{"formula": "CsAgCl2", "sg": "P4/nmm, No. 129", "xc": "r²SCAN", "static εr": 7.7}
{"formula": "BaS2O3", "sg": "Pnma, No. 62", "xc": "HSE06", "static εr": 15.2}
{"formula": "ScCl3", "sg": "P63/mcm", "xc": "r²SCAN", "static εr": 6.1}
{"formula": "RuOsGe3", "sg": "Pbcn, No. 60", "xc": "r²SCAN+rVV10", "static εr": 63.7}
{"formula": "LuBeF5", "sg": "C2/c, No. 15", "xc": "r²SCAN", "static εr": 5.3}
{"formula": "AlRhV2O8", "sg": "Cm, No. 8", "xc": "r²SCAN", "static εr": 31.9}
{"formula": "Y6MoO12", "sg": "R-3", "xc": "r²SCAN", "static εr": 27.6}
{"formula": "Na2CuAlP2", "sg": "Ibam, No. 72", "xc": "r²SCAN", "static εr": 12.8}
{"formula": "Na2PtTe2", "sg": "Immm", "xc": "r²SCAN+rVV10", "static εr": 10.8}
{"formula": "TlTaBr5Cl3", "sg": "P1, No. 1", "xc": "r²SCAN+rVV10", "static εr": 16.0}
{"formula": "TlLaGeCl6", "sg": "P3, No. 143", "xc": "r²SCAN+rVV10", "static εr": 14.2}
{"formula": "Li2GeO3", "sg": "Cc, No. 9", "xc": "r²SCAN", "static εr": 6.8, "experimental value": "Li2GeO3 (Cmc21): static permittivity = 9.5"}